First-principles data

r2SCAN run on Ga at the (10-11)[1-210] symmetric tilt grain boundary in hcp Ru, one solute atom per 0.66 nm² (remark: this method missed its lab check) finished: min E_seg vs. substitutional solute in bulk Ru (E_seg < 0: segregation favored) = -0.59 eV